DFT results

- one Ti atom on free-standing monolayer h-BN with a single B vacancy, at 6% biaxial tension: RPBE on r²SCAN+rVV10 geometries (remark: the same calculation in r2SCAN+rVV10 missed its lab check) binding energy at the global-minimum site with respect to the free atom, positive if bound 11.49 eV, saddle-point energy for permeation relative to the free atom -11.16 eV
- single Hf atom on free-standing monolayer 1H-MoS2 with a single Mo vacancy: r²SCAN+rVV10 (remark: this method missed its lab check) binding energy at the global-minimum site with respect to the free atom, positive if bound 14.61 eV, ΔE at the most stable site vs. bulk Hf -7.92 eV, energy at the global minimum site vs. adatom on the pristine sheet -11.81 eV
- copper (space group Fm-3m), Mo_Cu + N_i defect complex, cell with 108 lattice sites, defect–defect distance 4.10 Å, 1 bridging host atom, N 6-fold coordinated to Cu: PBEsol on rescaled r²SCAN geometries (remark: not checked against measurements) E_b (positive if bound) 0.048 eV
- free-standing h-BN monolayer with one six-membered ring removed, plus one Re adatom: r²SCAN+rVV10 (remark: this method missed its lab check; a second code binds it more weakly) binding energy at the global-minimum site with respect to the free atom, positive if bound 6.49 eV
- isolated Ti atom on defective free-standing ML GaSe (one V_Se, upper face): HSE06+rVV10 on r²SCAN+rVV10 geometries (remark: the same calculation in r2SCAN+rVV10 missed its lab check; a lower state that displaces an atom of the sheet isn't counted) binding energy at the global-minimum site with respect to the free atom, positive if bound 4.29 eV, energy at the global minimum site vs. adatom on the pristine sheet -3.28 eV
- one Cr atom on suspended single-layer 1H-MoS2 with a vacancy cluster of one Mo plus its six nearest-neighbour S atoms: RPBE on r²SCAN+rVV10 geometries (remark: the same calculation in r2SCAN+rVV10 missed its lab check; the empty opening is metastable) binding energy at the global-minimum site with respect to the free atom, positive if bound 4.69 eV, energy at the global minimum site vs. adatom on the pristine sheet -3.85 eV
- one Bi adatom on free-standing monolayer 1H-MoS2 with one Mo replaced by Nb: HSE06+rVV10 on r²SCAN+rVV10 geometries (remark: the same calculation in r2SCAN+rVV10 missed its lab check) binding energy at the global-minimum site with respect to the free atom, positive if bound 1.62 eV, saddle-point energy for permeation relative to the free atom 6.42 eV, energy at the global minimum site vs. adatom on the pristine sheet -1.25 eV, energy of the penetration transition state referenced to the adatom on the pristine sheet 6.78 eV
- single Rh atom on freestanding monolayer h-BN with one N vacancy: rev-vdW-DF2 on r²SCAN+rVV10 geometries (remark: the same calculation in r2SCAN+rVV10 missed its lab check) binding energy at the global-minimum site with respect to the free atom, positive if bound 7.59 eV, saddle-point energy for permeation relative to the free atom -3.57 eV, energy at the global minimum site vs. adatom on the pristine sheet -6.26 eV, energy of the penetration transition state referenced to the adatom on the pristine sheet -2.24 eV